{"compound": "SrZrO3/PbHfO3 on NdScO3(001)", "method": "a dielectric-dependent hybrid + spin-orbit coupling", "remark": "this method failed a lab check: barrier for electrons", "conduction band offset (PbHfO₃ relative to SrZrO₃) [eV]": -1.54}
{"compound": "F-43m ScNiSb(110) on R-3m Ca2PI(10-14)", "method": "r²SCAN+rVV10 with HSE06 band edges", "valence band offset (ScNiSb relative to Ca₂PI) [eV]": 1.51, "conduction band offset (ScNiSb relative to Ca₂PI) [eV]": -0.459}
{"compound": "perovskite PrScO₃(101) deposited on tetragonal Si₃Ge(110) [diamond structure (100)], coincidence cell 2", "method": "r²SCAN+rVV10 with HSE06 band edges", "remark": "4f levels left out", "valence band offset (PrScO₃ relative to Si₃Ge) [eV]": -3.36, "conduction band offset (PrScO₃ relative to Si₃Ge) [eV]": 1.88}
{"compound": "LaRu₂Ge₂", "space_group": "I4/mmm", "method": "r²SCAN", "−ΔE for reaction with Mg(s) [eV per Mg atom]": 0.06, "mass of Mg taken up in step 1 relative to initial sample mass [%]": 26.2}
{"compound": "cubic PtSn₂(110)/monoclinic Cu₂SiS₃(010) junction", "method": "r²SCAN+rVV10", "minimum distance across the interface d_min [Å]": 2.39, "dipole potential step across the interface [eV]": -0.840}
{"compound": "Heusler Co₂MnSn(100)/fcc Cu(100) junction, coincidence cell 3", "method": "r²SCAN+rVV10", "separation work [J m-2]": 3.24, "minimum distance across the interface d_min [Å]": 2.32, "contact potential [eV]": -0.268}
{"compound": "Fd-3m Ge(100) on I41/a BaMoO4(001)", "method": "r²SCAN+rVV10 with HSE06 band edges", "valence band offset (Ge relative to BaMoO₄) [eV]": 4.97, "conduction band offset (Ge relative to BaMoO₄) [eV]": 0.112}
{"compound": "α-SnWO₄(010)/tetragonal SnO₂(101) junction", "method": "r²SCAN+rVV10", "separation work [J m-2]": 0.952, "minimum distance across the interface d_min [Å]": 2.21, "dipole potential step across the interface [eV]": -0.451}
{"compound": "cubic Na₂S(111)/hexagonal SrIn₂P₂(0001) junction", "method": "r²SCAN+rVV10", "separation work [J m-2]": 0.405, "minimum distance across the interface d_min [Å]": 2.70, "dipole potential step across the interface [eV]": -2.64}
{"compound": "ZrSSe on WSe2", "method": "r²SCAN+rVV10 with HSE06 band edges", "conduction band offset (ZrSSe relative to WSe₂) [eV]": -1.37}
{"compound": "P-4m2 AlInP2(100) [zincblende (110)] on P21/c Ag2SiS3(001)", "method": "r²SCAN+rVV10 with HSE06 band edges", "valence band offset (AlInP₂ relative to Ag₂SiS₃) [eV]": 0.483, "conduction band offset (AlInP₂ relative to Ag₂SiS₃) [eV]": 0.162}
{"compound": "hexagonal PtSn(101̄1)/proustite Ag₃AsS₃(112̄0) junction", "method": "r²SCAN+rVV10", "minimum distance across the interface d_min [Å]": 2.42, "dipole potential step across the interface [eV]": -0.0818}